Sc3AgAl3Ge2 in P-62m | PBEsol | bulk modulus K 98 GPa